Computed values

## hexagonal K6InO4 [P63mc, No. 186]
r²SCAN results
reflection dip wavelength λ_dip: 680 nm
reflectance at the local minimum of the reflection spectrum: 1 %

## orthorhombic Cs2HgCl [Cmcm, No. 63]
r2SCAN+rVV10 results
reflection dip wavelength λ_dip: 500 nm
reflectance at the local minimum of the reflection spectrum: 4 %

## SrScZrPt2 [I-4m2]
r²SCAN results
reflection dip wavelength λ_dip: 670 nm
reflectance at the local minimum of the reflection spectrum: 41 %

## tetragonal GaGe2Si [I-42d, No. 122]
r²SCAN results
reflection dip wavelength λ_dip: 590 nm
reflectance at the local minimum of the reflection spectrum: 15 %

## CaYPt2 [Pmn21]
r²SCAN results
reflection dip wavelength λ_dip: 520 nm
reflectance at the local minimum of the reflection spectrum: 45 %

## tetragonal CaLa2As2 [P4/mbm, No. 127]
r2SCAN+rVV10 results
reflection dip wavelength λ_dip: 580 nm
reflectance at the local minimum of the reflection spectrum: 32 %

## cubic Sr12Cu6In [Im-3, No. 204]
r²SCAN results
reflection dip wavelength λ_dip: 420 nm
reflectance at the local minimum of the reflection spectrum: 43 %

## tetragonal Ca4AgAl [P4/mmm, No. 123]
r²SCAN results
reflection dip wavelength λ_dip: 440 nm
reflectance at the local minimum of the reflection spectrum: 40 %

## Sc2BiN [P4/nmm]
r²SCAN results
reflection dip wavelength λ_dip: 690 nm
reflectance at the local minimum of the reflection spectrum: 40 %

## monoclinic Y6SnTe3Se2 [C2/m, No. 12]
r2SCAN+rVV10 results
reflection dip wavelength λ_dip: 700 nm
reflectance at the local minimum of the reflection spectrum: 25 %

## orthorhombic Ti3AlB4 [Pmmm, No. 47]
r²SCAN results
reflection dip wavelength λ_dip: 450 nm
reflectance at the local minimum of the reflection spectrum: 46 %

## V4AuZnC2 [P-6m2]
r²SCAN results
reflection dip wavelength λ_dip: 700 nm
reflectance at the local minimum of the reflection spectrum: 54 %